We ran r2SCANh on MgSnAs2 [P-4m2] and found that its theoretical bandgap is 0.8 eV.

We ran r2SCANh on Ga16Al15Ge2As31 [R3m] and found that its formation energy is -0.5 eV per atom.

We ran r2SCAN meta-GGA on NaGaSi2O6 [I41/a] and found that its G-modulus is 28 GPa and its modulus of elasticity is 72 GPa.

When CaY2Be2P4ON10 [P4bm] is calculated with r2SCAN meta-GGA, the formation energy is -1.4 eV per atom.

We ran r2SCAN+rVV10 on RbAgThTeS2 [Cmcm] (no spin) and found that its ρ is 5.48 g/cm3 and its cohesive energy is 4.62 eV per atom.

We ran r2SCAN meta-GGA on BaSnF6 [R-3] and found that its G-modulus is 26 GPa and its modulus of elasticity is 66 GPa.

When the (100) Ca4LaAsSe4 surface [I4/m] is calculated with r2SCAN+rVV10, the specific surface energy is 0.8 J m⁻².

We ran r2SCAN meta-GGA on the (001) Mn6AlSi surface [P4/mmm] and found that its specific surface energy is 2.1 J m⁻².

We ran r2SCAN meta-GGA on Hf3SnO2(AsO4)4 [C2/m] and found that its net magnetization is 0.0 μB per atom.

We ran HSE06 hybrid DFT on CaAcAlHfO6 [Pc] and found that its theoretical Eg^dir is 6.59 eV.

We ran r2SCAN meta-GGA on RbNi14Cu7Zn5Te2 [P4mm] and found that its ρ is 8.22 g/cm3, its E_compound − E_competing phases is 57 meV atom⁻¹, its cohesive energy is 3.76 eV per atom and its total DOS at the Fermi energy is 0.45 per eV per atom.

When the (100) K2CuSbSe4 surface [I-4] is calculated with r2SCAN meta-GGA, the E_vac − E_VBM is 5.2 eV.

We ran HSE06 hybrid DFT on B3Se2S [P-3m1] and found that its theoretical bandgap is 2.5 eV.

We ran r2SCAN meta-GGA on Ta7AlC8 [Fm-3m] and found that its cell volume per atom is 11 Å³ per atom.

We ran DFT (PBEsol) on Mg2TaN3 [P21/c] and found that its compression modulus is 180 GPa.

We ran r2SCAN+rVV10 on NaAg2AlF6 [P21/c] and found that its formation energy is -2.7 eV per atom.

When Ca2Ni14B [P42/mnm] is calculated with r2SCAN meta-GGA, the cell volume per atom is 12 Å³ per atom.

We ran r2SCAN+D4 on Ra4Hg4As [P-3m1] and found that its exfoliation energy is 22.2 meV/Å² and its exfoliation energy per unit area without the van der Waals term is 17.1 meV/Å².

When NbIrSi2 [Pbam] is calculated with r2SCAN meta-GGA, the compression modulus is 230 GPa.

When the (123) Zn2SiSe4 surface [I-4] is calculated with r2SCAN+rVV10, the specific surface energy is 0.7 J m⁻².

We ran r2SCAN meta-GGA on K2Si2O5 [I4/mcm] and found that its ρ is 2.04 g/cm3, its E_compound − E_competing phases is 95 meV atom⁻¹ and its cohesive energy is 5.45 eV per atom. Experimentally, K2Si2O5 (amorphous) has a density of 2.468 g/cm³.

When BaV2WO6 [P-62m] is calculated with r2SCAN meta-GGA, the net magnetization is 0.0 μB per atom.

When the (210) CsInO2 surface [Pna21] is calculated with r2SCAN meta-GGA (remark: perhaps lowered by a distortion), the specific surface energy is 0.7 J m⁻².

When NaLiNdCuOSeS [Pmmn] is calculated with r2SCAN+rVV10 (remark: 4f moments left out), the net magnetization is 0.0 μB per atom.

We ran an estimate of Ce³⁺'s light (r2SCAN+U ΔSCF and a learned potential's force constants, scaled to measurement) on Li6BaCa3P2N8 [P-3m1] (remark: in a strongly distorted host) and found that its estimated Eem (Ce³⁺, 5d→4f) is 0.87 eV.

When Ba3Ca4H12Cl2 [P-6] is calculated with HSE06 hybrid DFT, the theoretical bandgap is 3.9 eV.

We ran the study of a defect (r2SCAN, against HSE06's band edges, with one trapped carrier's self-interaction removed) on a Na_Cd center in PbCd3Si2O9 [P21/c] and found that its impurity formation energy for a Fermi level at the center of the band gap is 0.85 eV.

We ran RPBE on the (10-11) surface of Ir3Te8 [R-3] and found that its RPBE-calculated carbon adsorption energy ΔE_C* is 3.80 eV.

When Mn3FeCo4Sb2 [I4/mmm] is calculated with r2SCAN meta-GGA, the cell volume per atom is 15 Å³ per atom.

We ran r2SCAN meta-GGA on HfZr2 [Cmcm] and found that its ρ is 8.66 g/cm3, its E_compound − E_competing phases is 42 meV atom⁻¹, its cohesive energy is 5.92 eV per atom and its total DOS at the Fermi energy is 0.74 per eV per atom.

When the (113) surface of TaV3Ru6 [P21/m] is calculated with r2SCAN meta-GGA, the vacuum work function is 4.8 eV.

When the (110) surface of Ti2MoSi [F-43m] is calculated with r2SCAN meta-GGA, the specific surface energy is 2.0 J m⁻².